DFT results

monoclinic NaAg₂Bi₃S₆ (sodium silver bismuth sulfide) [C2/m] | r2SCAN meta-GGA | computed min. direct gap 1.55 eV | computed Eg (with SOC) 0.59 eV
K2MnU3O11 [R-3c] | HSE06 hybrid DFT | computed min. direct gap 3.11 eV | computed Eg (with SOC) 2.75 eV
triclinic Cl₆HU [P1̄] | HSE06 hybrid DFT | computed min. direct gap 3.60 eV
cubic Fr₂NaNdBr₆ (francium sodium neodymium bromide) [Fm3̄m] | r2SCAN+rVV10 (remark: 4f levels left out) | computed min. direct gap 4.59 eV | computed Eg (with SOC) 4.45 eV | computed smallest direct gap including spin–orbit coupling (SOC) 4.45 eV
monoclinic Na₃EuI₆ (sodium europium iodide) [C2] | HSE06 hybrid DFT | computed min. direct gap 0.76 eV
trigonal LiCaPuCl₆ (lithium calcium plutonium chloride) [P3̄1c] | HSE06 hybrid DFT | computed min. direct gap 3.67 eV
CaGa2GeO6 [C2/c] | HSE06 hybrid DFT | computed min. direct gap 4.61 eV | computed Eg (with SOC) 4.56 eV
trigonal MgPtIrO₆ (magnesium platinum iridium oxide) [P3̄1c] | HSE06 hybrid DFT | computed min. direct gap 1.29 eV
K3BiSc2Se6 [C2/m] | HSE06 hybrid DFT | computed min. direct gap 3.22 eV | computed Eg (with SOC) 2.54 eV | computed smallest direct gap including spin–orbit coupling (SOC) 2.57 eV
orthorhombic AgCuCdCl₄ (silver copper cadmium chloride) [Imma] | r2SCAN meta-GGA | computed min. direct gap 0.72 eV
orthorhombic RhF₃ (rhodium fluoride) [Cmc2₁] | HSE06 hybrid DFT | computed min. direct gap 2.76 eV | computed Eg (with SOC) 2.64 eV
cubic O₇P₂W [Pa3̄] | HSE06 hybrid DFT | computed min. direct gap 1.63 eV